Formula; Symmetry; Method; Result
orthorhombic CaLaIrCu; Amm2, orthorhombic; DFT-r2SCAN; "magnitude of the La quadrupole coupling constant 19.2 MHz; highest NQR transition frequency for La 3.83 MHz; main component Vzz of the EFG tensor at Cu -4.58 ×10²¹ V/m²; EFG asymmetry (Cu) 0.97; magnitude of the Cu quadrupole coupling constant 24.3 MHz; highest NQR transition frequency for Cu 14.0 MHz"
tetragonal CaCrRuP₂; I4̄m2, tetragonal; DFT-r2SCAN; "magnitude of the Cr quadrupole coupling constant 6.60 MHz; highest NQR transition frequency for Cr 3.30 MHz; main component Vzz of the EFG tensor at Ru 3.19 ×10²¹ V/m²; EFG asymmetry (Ru) 0.00; magnitude of the Ru quadrupole coupling constant 35.5 MHz; highest NQR transition frequency for Ru 10.7 MHz"